| formula | case | functional | remark | result |
|---|---|---|---|---|
| (111) surface of silicon with one H atop every top-layer Si atom | etch step (*Si)Ge(OH)3 → *Si(OH) + Ge(OH)2(g) (Ge(OH)2 leaving), 1.15 nm² slab cell | transition-state theory on ωB97M-V//r²SCAN+rVV10 | r2SCAN+rVV10 missed its lab check on barriers | lg(k/s⁻¹) for passage over the barrier at 25 °C -6.4; lg(k/s⁻¹) for passage over the barrier at 250 °C 1.7; lg(k/s⁻¹) for passage over the barrier at 600 °C 5.9 |
| α-cristobalite SiO$_2$(101) surface with 4.9 single silanols/nm² | etch step (*CH2)(*O)2SiF + HF(g) + HF(g) → (*CH2)(*O)SiF2 + *OH + HF(g) (HF breaking the Si-O back bond, with a second HF as the proton's relay; CH2 in place of one of the site's O neighbours), A$_{cell}$ = 1.63 nm² | transition-state theory on HSE06-D3(BJ)//r²SCAN+rVV10 | r2SCAN+rVV10 missed its lab check on barriers; a higher saddle may lie on the way | decadic logarithm of the barrier-crossing rate constant in s⁻¹ from the adsorbed state at 25 °C -18.1; decadic logarithm of the barrier-crossing rate constant in s⁻¹ from the adsorbed state at 250 °C -5.3; decadic logarithm of the barrier-crossing rate constant in s⁻¹ from the adsorbed state at 600 °C 1.5 |
| otherwise clean Si(001)-2×1, with its top layer of Ge | reaction CH(CH3)2* → H* + C3H6(g) (β-hydride elimination; the group's β H atom goes to a surface Ge atom that is two bonds from its site) at the two atoms of one dimer (Ge-CH(CH3)2 and Ge-H), A$_{cell}$ = 2.36 nm² | transition-state theory on HSE06-D3(BJ)//r²SCAN+rVV10 | not checked against measurements; a spin crossing wasn't calculated; a state with two lone dangling bonds may have a lower, spin-polarized form; the products lie above the transition state | lg(k/s⁻¹) for passage through the transition state at 400 °C -0.2; lg(k/s⁻¹) for passage through the transition state at 600 °C 2.9; lg(k/s⁻¹) for passage through the transition state at 800 °C 4.9; lg(k/s⁻¹) for passage through the transition state at 1000 °C 6.2 |
| amorphous HfO2 with 6.7 OH per nm² | reaction O-HfCl3* + H2O → O-HfCl2(OH)* + HCl (co-reactant's ligand exchange; following O-H* + HfCl4 → O-HfCl3* + HCl; the grafted Hf is bonded to one O and one OH of the surface), 1.19 nm² cell | transition-state theory on HSE06-D3(BJ)//r²SCAN+rVV10 | r2SCAN+rVV10 missed its lab check on barriers; one patch of a glass that a learned potential made; the barrier may be largely the molecule's release from another site; the products lie above the transition state | log k (base 10, s⁻¹) referenced to the adsorbed state, T = 400 °C 5.9 |
| otherwise uncovered (10$\bar{1}$0) surface of GaN | reaction C2H5* + H* → C2H6(g) (recombinative desorption) at two bonded surface atoms (Ga-C2H5 and N-H), in-plane supercell area 1.32 nm² | transition-state theory on ωB97M-V//r²SCAN+rVV10 | r2SCAN+rVV10 missed its lab check on barriers | log10[k(700 °C)/s⁻¹] 0.5; log10[k(900 °C)/s⁻¹] 2.7; log10[k(1100 °C)/s⁻¹] 4.3 |
| Ir(111) whose terrace holds 1.0 O atoms per nm² | etch step *IrO2 + *O → IrO3(g) (the Ir is an adatom, and takes O from the terrace), 1.02 nm² slab cell | transition-state theory on r²SCAN+rVV10 | not checked against measurements; a higher saddle may lie on the way; the products lie above the transition state | lg(k/s⁻¹) for passage over the barrier at 25 °C -5.5; lg(k/s⁻¹) for passage over the barrier at 250 °C 2.4; lg(k/s⁻¹) for passage over the barrier at 600 °C 6.6 |
| otherwise uncovered (10$\bar{1}$0) surface of AlN | reaction H* + H* → H2(g) (recombinative desorption) at two bonded surface atoms (Al-H and N-H), in-plane supercell area 1.23 nm² | transition-state theory on HSE06-D3(BJ)//r²SCAN+rVV10 | r2SCAN+rVV10 missed its lab check on barriers | log10[k(1100 °C)/s⁻¹] 6.5; log10[k(1350 °C)/s⁻¹] 7.5; log10[k(1600 °C)/s⁻¹] 8.3 |
| β-Si$_3$N$_4$(0001) surface with 6.0 NH$_2$/nm² and 6.0 NH/nm² | reaction N-HfCl3* + NH3 → N-HfCl2(NH2)* + HCl (co-reactant's ligand exchange; following N-H* + HfCl4 → N-HfCl3* + HCl; the grafted Hf is bonded to one N and three NH2 of the surface), in-plane supercell area 1.50 nm² | transition-state theory on ωB97M-V//r²SCAN+rVV10 | r2SCAN+rVV10 missed its lab check on barriers; the products lie above the transition state | log k (base 10, s⁻¹) referenced to the adsorbed state, T = 300 °C -0.5; log k (base 10, s⁻¹) referenced to the adsorbed state, T = 400 °C 1.2 |
| amorphous-state HfF$_4$ | ligand transfer F* + BCl3 → Cl* + BFCl2, which hands Cl to a top Hf atom (originally bonded to 6 F), 1.39 nm² slab cell | transition-state theory on ωB97M-V//r²SCAN+rVV10 | r2SCAN+rVV10 missed its lab check on barriers; a ligand has nearly transferred in the adsorbed state; a lower path may exist; much of the barrier may be the way back from a partly reacted state; one site of one small amorphous model | common logarithm of the elementary-step rate constant in s⁻¹ at 150 °C, referenced to the adsorbed state 11.5; common logarithm of the elementary-step rate constant in s⁻¹ at 250 °C, referenced to the adsorbed state 11.9; common logarithm of the elementary-step rate constant in s⁻¹ at 350 °C, referenced to the adsorbed state 12.1 |
| otherwise H-covered Ge(001)-(2×1) with an in-plane strain of −3.0% | reaction Cl* + H* → HCl(g) (recombinative desorption) at neighbouring atoms of two dimers in one row (Ge-Cl and Ge-H), in-plane supercell area 2.41 nm² | transition-state theory on RPBE//r²SCAN+rVV10 | r2SCAN+rVV10 missed its lab check on barriers; a lower path may exist; the products lie above the transition state; the saddle may be that of another motion | log10[k(300 °C)/s⁻¹] 0.0; log10[k(400 °C)/s⁻¹] 2.2; log10[k(500 °C)/s⁻¹] 3.8 |